{"formula": "In5Ga3Al2As10", "sg": "Pm", "xc": "DFT-PBE", "mixing enthalpy with respect to Cm In4AlAs5 and Cm Ga4AlAs5 [meV atom⁻¹]": 9.397}